Calculated properties

r²SCAN run on intermetallic MgTiRuIr (F-43m) finished: 11 component of the elastic stiffness tensor in Voigt notation = 323 GPa, 12 component of the elastic stiffness tensor in Voigt notation = 136 GPa, 44 component of the elastic stiffness tensor in Voigt notation = 90.1 GPa
r²SCAN run on intermetallic Zn9GaAl2 (P4/mmm) (remark: elastically unstable) finished: 11 component of the elastic stiffness tensor in Voigt notation = 158 GPa, 12 component of the elastic stiffness tensor in Voigt notation = 52.1 GPa, 13 component of the elastic stiffness tensor in Voigt notation = 50.7 GPa, 33 component of the elastic stiffness tensor in Voigt notation = 156 GPa, 44 component of the elastic stiffness tensor in Voigt notation = -7.6 GPa, 66 component of the elastic stiffness tensor in Voigt notation = 0.8 GPa
r²SCAN run on copper beryllium gallium selenide CuBe2GaSe4 (I-42m) finished: 11 component of the elastic stiffness tensor in Voigt notation = 113 GPa, 12 component of the elastic stiffness tensor in Voigt notation = 54.8 GPa, 13 component of the elastic stiffness tensor in Voigt notation = 56.9 GPa, 33 component of the elastic stiffness tensor in Voigt notation = 116 GPa, 44 component of the elastic stiffness tensor in Voigt notation = 55.1 GPa, 66 component of the elastic stiffness tensor in Voigt notation = 53.7 GPa
r²SCAN+rVV10 run on lanthanum arsenide La6As5 (C2/m) finished: 46 component of the elastic stiffness tensor in Voigt notation = 15.8 GPa